r²SCAN predicts that NiBe3 (Fm-3m) has a crystal density of 4.26 g/cc, an energy relative to the most stable decomposition products of 36 meV atom⁻¹, a cohesive energy Ec of 4.27 eV per atom and a N(EF) of 0.29 per eV per atom.
r²SCAN gives Sc6O5N (P-3m1) an average volume per atom of 11.0 Å³/atom.
G0W0@r²SCAN gives Sc3HfN4 (Pm-3m) (start: r²SCAN) a quasiparticle renormalization factor Z at EF from G₀W₀ on top of r²SCAN of 0.73, a G0W0 band narrowing at the Fermi level (r2SCAN starting point) of -10 % and a G0W0 occupied bandwidth (r2SCAN starting point) of 8.04 eV.
r²SCAN predicts that LiAu2Ge (Fm-3m) has a crystal density of 12.02 g/cc, an energy relative to the most stable decomposition products of 68 meV atom⁻¹, a cohesive energy Ec of 3.33 eV per atom and a N(EF) of 0.21 per eV per atom.
r²SCAN predicts that YCo2Si2 (I4/mmm) (spin-orbit: if heavy) has a r2SCAN resistivity of a square wire of width 8 nm at 300 K, including any spin-orbit correction of 17.5 μΩ·cm.
r²SCAN+rVV10 gives Pt7Hf6SnS28 (R-3) a bulk modulus B of 41 GPa.
AMSET without the carriers' screening of phonons (r²SCAN's bands fitted to HSE06's, with spin-orbit coupling) predicts that CdSb2I2 (R-3m) (temperature: 900, bands: hse06, carriers: electrons, doping: 19) has a thermoelectric power from AMSET for 10¹⁹ electrons/cm³ at 900 K of -437 μV K⁻¹, an AMSET-calculated power factor (PF) at 900 K, maximised over electron concentration of 12.7 μW/(cm K²), an AMSET-calculated best-axis power factor (PF) at 900 K, maximized over electron concentration of 18.0 μW/(cm K²), a ratio of the maximum n-type power factor along the best axis to the worst-axis power factor at the same carrier concentration (AMSET, 900 K) of 8.2 and a peak dimensionless figure of merit for electron carriers at 900 K with an assumed phonon thermal conductivity κph of 0.79.
GGA-PBEsol predicts that RuZn5 (P-62m) has an average volume per atom of 13.5 Å³/atom.
r²SCAN predicts that Ti8CN4 (P-4m2) has a crystal density of 4.93 g/cc, an energy relative to the most stable decomposition products of 55 meV atom⁻¹, a cohesive energy Ec of 6.38 eV per atom and a N(EF) of 0.56 per eV per atom.
r²SCAN gives ZnCo2O4 (Fd-3m) a bulk modulus B of 230 GPa.
r²SCAN predicts that Ta3NbMo2C2N4 (Pm) has a crystal density of 11.78 g/cc, an energy relative to the most stable decomposition products of 31 meV atom⁻¹, a cohesive energy Ec of 7.26 eV per atom and a N(EF) of 0.12 per eV per atom.
HSE06 gives BeGa2GeN4 (I-4) a calculated band gap of 3.91 eV.